Computed values

## PbNi<sub>2</sub>Sn<sub>2</sub>O<sub>7</sub> (space group I4/mmm, no. 139)
PBEsol+U results
remark: not the ground state
maximum local spin moment: 1.806 Bohr magnetons

## stannite-type Cu<sub>2</sub>CdSiTe<sub>4</sub>, +1% biaxial strain in the (110) plane
mBEEF results
computed E<sub>g</sub>: 0.68 eV